Computed values

a-SiO2 with 4.1 F atoms/nm², etch step (*O)SiF3 + ClF3(g) → *OClF2 + SiF4(g) (ClF3 breaking the last Si-O back bond; once the site has reacted with 1 HF), at the silicon atom originally bound to fluorine at 1.56, 1.57 and 1.57 Å and to oxygen at 1.61 Å, with the 1.61 Å bond being cleaved, 1.45 nm² slab model by r2SCAN+rVV10 (remark: one patch of a glass that a learned potential made; one site of one small amorphous model; the surface is metastable, as it has a lower form) -> length of the newly formed O–Cl bond in the product 1.80 Å